monoclinic Y2GeSiO7 in Cm (+3% strain applied along the [001] axis) was studied in r²SCAN, where its maximum first-shell bond length around germanium equals 1.755 Å and its mean transverse normal strain equals -1.003 %.
Within rev-vdW-DF2, monoclinic Ge4SSe2Te in Pm ((001)-plane biaxial strain: +0.5%) is found to have a maximum first-shell bond length around germanium of 2.623 Å and a lattice strain perpendicular to the (001) planes of -0.226 %.
orthorhombic ordered Ge0.375Si0.625 in Amm2 ((100)-plane biaxial strain: -2%) was studied in PBEsol, where its maximum first-shell bond length around germanium equals 2.402 Å and its lattice strain perpendicular to the (100) planes equals 1.135 %.
triclinic TiGeSi2N4O2 in P1 (-1% strain applied along the [010] axis) was studied in PBE, where its maximum first-shell bond length around germanium equals 1.855 Å and its mean transverse normal strain equals 0.282 %.
Within PBEsol, monoclinic ordered TiSi0.75Ge0.25 in P2/m (+1.6% strain applied along the [001] axis) is found to have a maximum first-shell bond length around germanium of 2.979 Å and a mean transverse normal strain of -0.571 %.
Within LDA, orthorhombic W2MoGeSi5 in Fmm2 is found to have a maximum first-shell bond length around germanium of 2.643 Å.
Within PBEsol, monoclinic CoPd3GeSi3 in Pm ((001)-plane biaxial strain: -1%) is found to have a maximum first-shell bond length around germanium of 2.536 Å and a lattice strain perpendicular to the (001) planes of 1.117 %.
Within PBEsol, monoclinic ordered Ge0.25Si0.75O2 in C2 (-1% strain applied along the [010] axis) is found to have a maximum first-shell bond length around germanium of 1.743 Å and a mean transverse normal strain of 0.022 %.
monoclinic In2GeHfO7 in Cm ((001)-plane biaxial strain: +3%) was studied in PBEsol, where its maximum first-shell bond length around germanium equals 1.803 Å and its lattice strain perpendicular to the (001) planes equals -3.083 %.
Within r²SCAN, triclinic Sn3Ge3Si6N16 in P1 ((010)-plane biaxial strain: -1.5%) is found to have a maximum first-shell bond length around germanium of 1.921 Å and a lattice strain perpendicular to the (010) planes of 1.231 %.
Within PBEsol, monoclinic Pt3Zn3Ge2 in Pm ((001)-plane biaxial strain: -0.8%) is found to have a maximum first-shell bond length around germanium of 2.705 Å and a lattice strain perpendicular to the (001) planes of 1.483 %.
monoclinic CaLaPd4Ge4 in C2/m (-1.5% strain applied along the [010] axis) was studied in PBEsol, where its maximum first-shell bond length around germanium equals 2.544 Å and its mean transverse normal strain equals 0.475 %.
Within PBEsol, monoclinic ordered PdGe0.25Si0.75 in Pm ((001)-plane biaxial strain: +1.2%) is found to have a maximum first-shell bond length around germanium of 2.860 Å and a lattice strain perpendicular to the (001) planes of -1.190 %.
orthorhombic GeSi5 in Pmma (pressurized to 1.5 GPa) was studied in PBE, where its maximum first-shell bond length around germanium equals 2.410 Å and its ΔV/V equals -1.702 %.
Within PBEsol, GeSi2O6 in C2 (-2% biaxial strain in the (001) plane) is found to have a maximum first-shell bond length around germanium of 1.743 Å and a lattice strain perpendicular to the (001) planes of 0.712 %.
orthorhombic SnGeSi4 in Imm2 was studied in PBEsol, where its maximum first-shell bond length around germanium equals 2.421 Å.
monoclinic Ge2Bi2Te5 in Cm ((001)-plane biaxial strain: +0.8%) was studied in PBE, where its maximum first-shell bond length around germanium equals 3.423 Å and its lattice strain perpendicular to the (001) planes equals -0.305 %.
orthorhombic PdNiGe2 in Pmn2_1 ((010)-plane biaxial strain: -1.6%) was studied in PBE, where its maximum first-shell bond length around germanium equals 2.931 Å and its lattice strain perpendicular to the (010) planes equals 2.129 %.